With PBE, we obtain for ZnGeSe2 in R-3m an E<sub>f</sub> of -0.31 eV per atom. With rev-vdW-DF2, we obtain for PdAs2S6 in C2/m an E<sub>f</sub> of -0.13 eV per atom. With LDA, we obtain for NbWS4 in P-6m2 (remark: doubtful: it includes the strain energy of another functional's geometry) an E<sub>f</sub> of -1.09 eV per atom. Calculations on BaMg2PAs in P4mm with PET-OMAD-S (machine-learned potential) yield an E<sub>f</sub> of -0.84 eV per atom.